Simulation summary

DFT (r2SCAN) gives the (0 0 1) face of CaCo2Ge2 (No. 139) (outermost layer Ge, subsurface 2 Co) a work function φ of 4.7 eV.